Simulation summary

* gas-phase ligand exchange NbCp(CO)4 + Al(CH3)3 → Nb(CH3)(CO)4 + Al(CH3)2Cp: ωB97M-V//ωB97X-D3(BJ) (remark: not checked against measurements) ΔHr(T = 298 K) 247.1 kJ/mol, ΔrG(100 °C, 1 bar) 238.6 kJ/mol, ΔrG(200 °C, 1 bar) 235.8 kJ/mol, ΔrG(300 °C, 1 bar) 232.8 kJ/mol, ΔrG(400 °C, 1 bar) 229.8 kJ/mol
* low-density a-InGaZnO4 containing one V_O, ρ = 5.24 g cm⁻³, 168-atom supercell, sample 2: r2SCAN + transition-state theory (remark: a learned potential made the glass; not checked against measurements) log10 of the diffusion pre-exponential factor D0 in cm²/s, charge state +2, 100 to 400 °C -2.0
* SiHCl3(ads) → SiHCl2(ads) + Cl(ads) on CoSi2(111) (Si termination, Si precoverage 16.1 nm⁻²), A = 1.12 nm²: harmonic transition-state theory on RPBE//rev-vdW-DF2 (remark: the reactant is unbound in this method, so this means little) base-10 logarithm of the forward reaction rate constant in s⁻¹ at 200 °C 1.3, base-10 logarithm of the forward reaction rate constant in s⁻¹ at 300 °C 3.3, base-10 logarithm of the forward reaction rate constant in s⁻¹ at 400 °C 4.6
* hexagonal gallium nitride, Mn(Ga)–Si(Ga), charge +1, spin 2, about Cs symmetry, nucleus: Ga with 4 N at 1.94 to 1.96 Å, 3.16 Å from the atom with the most spin, mean of 2 alike: DD-PBE0 on HSE06 geometries (remark: the isotropic part lacks core polarization) isotropic hyperfine parameter a(⁶⁹Ga) 15.1 MHz, dipolar hyperfine coupling T(⁶⁹Ga) (A∥ = A_iso + 2T) 0.94 MHz
* extra Mo atom in densified amorphous SiO2, q = +1, EF = Eg/2 above the VBM, average of the lowest-energy sites of all cells: PBEsol on r2SCAN geometries (remark: not checked against measurements; the glass is a bond-switching model; this method may prefer other sites) solution energy referenced to bulk Mo 5.12 eV, E_sol vs. isolated Mo atom -2.00 eV
* the reaction Ir(MeCp)(cod)* → Ir(cod)* + (MeCp)* on Ir(100), cod: 1,5-cyclooctadiene: RPBE//rev-vdW-DF2 (remark: this method puts whole depositions too far uphill) reaction energy with each species adsorbed separately -3.33 eV
* one Cl atom on free-standing graphene with a divacancy: RPBE-D3(0) on r2SCAN+rVV10 geometries (remark: r2SCAN+rVV10 missed the one such barrier measured; bonds of the sheet break open; partly strain, at r2SCAN+rVV10's lattice constant) Ea for sheet penetration from the landing site 2.35 eV, ETS for permeation (relative to the free atom) 1.03 eV, ETS for penetration relative to ½ Cl2 2.33 eV, saddle-point energy for passage through the sheet, relative to the pristine-sheet adatom 2.02 eV
* non-crystalline In–Ga–Zn oxide with [In]:[Ga]:[Zn] = 3:1:1, O atom (bonded to 1 In, 2 Ga and 1 Zn; 2.73 Å from the defect) at an O vacancy holding one H (charge +1; as H on metal; the missing O was bonded to 2 In, 1 Ga and 1 Zn; nearest metals Ga at 1.7 Å, In at 2.2 Å, In at 2.3 Å, Zn at 2.7 Å and Ga at 3.2 Å): r2SCAN (remark: such values missed their lab check; a learned potential made the glass; includes a lasting rearrangement of the glass) ¹⁷O quadrupole coupling C_Q (eQV_zz/h) -3.95 MHz, asymmetry parameter of the nuclear quadrupole interaction 0.59
* Ni diffusion along the coincidence interface of Rh(111) with Al-terminated α-Al2O3(0001), 3:1 lattice match, 30° rotation, strains of -2.2% and -2.2% in Al2O3: PBEsol (remark: the same calculation in r2SCAN missed its lab check; an idealized interface; the cell's two interfaces act on each other across the thin layer) [-101] diffusion activation energy, migration plus any defect formation 2.66 eV, [1-21] diffusion activation energy, migration plus any defect formation 2.66 eV, activation energy in the easiest direction minus the bulk value -1.11 eV, Qgb,min − Q_bulk + E_seg -1.28 eV
* normal spinel magnesium aluminate, Nb(Al) center: DD-RSH-CAM (remark: less sure for a partly filled d or f shell; the host's gap may be too wide) (+2/+1) charge transition level above the VBM 4.47 eV, (+2/+1) charge transition level below the CBM 4.76 eV, (+1/0) charge transition level above the VBM 5.81 eV, (+1/0) charge transition level below the CBM 3.42 eV, (0/-1) charge transition level above the VBM 7.13 eV, (0/-1) charge transition level below the CBM 2.10 eV
* gas-phase reaction Y(SiH3)3 → Y(SiH3)2 + SiH3: a collision-limit estimate on PBE0-D3(BJ) (remark: not checked against measurements) common logarithm of an upper bound on the high-pressure-limit rate constant in s⁻¹ at 200 °C -7.9, common logarithm of an upper bound on the high-pressure-limit rate constant in s⁻¹ at 300 °C -3.5, common logarithm of an upper bound on the high-pressure-limit rate constant in s⁻¹ at 400 °C -0.4
* a-In-Zn-O (cation ratio In:Zn = 2:1), In atom (neighbours O at 2.02, 2.04, 2.29, 2.30 and 2.31 Å; nearest metal Zn at 3.11 Å; 5.12 Å from the defect) at an O vacancy with one H 2.7 Å away (charge 0; as H on metal; the missing O was bonded to 3 In; the metals nearest to the vacant site are In at 1.7 Å, Zn at 2.4 Å, In at 2.5 Å, Zn at 2.5 Å and Zn at 3.2 Å): HSE06 on r2SCAN geometries (remark: not checked against measurements; a learned potential made the glass; the structure isn't a minimum in HSE06; it may ionize in a larger cell; this method's Ga and In couplings were 30 to 70% too small in two measured radicals; the isotropic part lacks core polarization; this form is never the stable one in HSE06) isotropic ¹¹⁵In HFCC 20.7 MHz, principal hyperfine parameter Aii of ¹¹⁵In (smallest in magnitude) 20.3 MHz, ¹¹⁵In hyperfine coupling tensor principal component (intermediate in magnitude) 20.4 MHz, ¹¹⁵In hyperfine coupling tensor principal component (largest in magnitude) 21.4 MHz
* Hf0.5Zr0.5O2 (orthorhombic, (100) orientation) on SiO2 (amorphous), O atom (bonded to 2 Si at 1.61 to 1.66 Å with an angle of 122°; 4.2 Å from the defect's centre; 1.6 Å into the amorphous SiO2 from the interface) at an O vacancy (charge +2; 0.4 Å into the orthorhombic Hf0.5Zr0.5O2 from the interface) in a stack: PBEsol ΔSCF on HSE06 geometries (remark: atoms' shifts narrowly missed their lab check; one small model of the interface; the alloy is an ordered stand-in; includes this model's interface dipole) oxygen 1s binding-energy shift relative to the mean line inside defect-free orthorhombic Hf0.5Zr0.5O2 2.19 eV, O 1s shift, initial-state part, relative to the mean line inside the defect-free orthorhombic Hf0.5Zr0.5O2 0.89 eV, total minus initial-state O 1s binding-energy shift, both referenced to the average inside orthorhombic Hf0.5Zr0.5O2 without the defect 1.30 eV
* reaction Zr(CH3O)(MeCp)2(CH3)(g) + Si2H6(g) → ZrSi2(s) + MeCpH(g) + cyclo[C(CH2)CHCHCHCH](g) + 1/2 C2H4(g) + HCHO(g) + 4 H2(g), MeCpH: 1-methylcyclopentadiene: optB88-vdW//rev-vdW-DF2 (remark: this method missed its lab check, putting depositions too far uphill) reaction energy from total electronic energies 4.46 eV, reaction free energy at 200 °C with each gas at 1 bar 0.62 eV, reaction free energy at 300 °C with each gas at 1 bar -0.07 eV, reaction free energy at 400 °C with each gas at 1 bar -0.76 eV
* *Al(C2H5)Cl2 → *AlCl2 + *C2H5 on the Al-terminated (10-11) facet of Ni2Al3: harmonic transition-state theory on r2SCAN+rVV10//rev-vdW-DF2 (remark: the same calculation in rev-vdW-DF2 missed its lab check on barriers) base-10 logarithm of the forward reaction rate constant in s⁻¹ at 200 °C 3.8, base-10 logarithm of the forward reaction rate constant in s⁻¹ at 300 °C 5.3, base-10 logarithm of the forward reaction rate constant in s⁻¹ at 400 °C 6.3, log10 of the reverse rate coefficient in s⁻¹ per surface site at 300 °C, for unit coverages of the reacting species 7.6, common logarithm of the reaction probability per molecule striking the surface from the gas at 300 °C 0.0
* InF3(01-12), reaction In(CF3COO)2* + F* → In vacancy + InF(CF3COO)2(g) at a top In atom (originally bonded to 6 F), 1.17 nm² cell: rev-vdW-DF2//r2SCAN+rVV10 (remark: not checked against measurements; a state may be metastable) energy to desorb the etch product 4.03 eV